LiMnP<sub>2</sub>O<sub>7</sub> in No. 4, element: P, hole: whole / r²SCAN, with a whole hole / first inflection point of the P K-edge with a full core hole: 2151.6 eV / P K-edge first-peak energy with a full core hole: 2152.51 eV / cross-section σ at the first phosphorus K-edge NEXAFS peak with a full 1s hole: 0.604 Mb / energy of the strongest P K-edge peak (full core hole): 2152.5 eV